compound  space group  measured  theory  bulk modulus B [GPa]
simple cubic Bi  -  Bi (R-3m): bulk modulus = 31.6 GPa  PBE  47
Hf2NbVN4  C2/m  -  SevenNet-l3i5 (machine-learned potential)  246
Nb7MoN8  No. 25  -  PET-OMat-S (machine-learned potential)  326
Ga4P3Sb  No. 38  -  SevenNet-l3i5 (machine-learned potential)  61
FeCoPtNi  No. 6  -  PET-OMat-S (machine-learned potential)  171
Li3NbS4  No. 215  -  PBEsol  12
HgZn2O3  No. 156  -  MACE-MPA-0 (machine-learned potential)  105
Ga2AlNAs2  No. 44  -  PET-OMat-S (machine-learned potential)  84
rock-salt LaAs  -  bulk modulus = 92 GPa  PET-OMat-S (machine-learned potential)  63
β-HgS  F-43m  HgS (phase not stated): bulk modulus = 68.6 GPa  PBE  51
CaF2-type CoSi2  -  CoSi2 (Fm-3m): bulk modulus = 158 GPa (298 K, 660 A film on Si(100), from fitted C11 and C12, Brillouin scattering)  LDA  199
Ga6AlSb7  No. 146  -  SevenNet-l3i5 (machine-learned potential)  27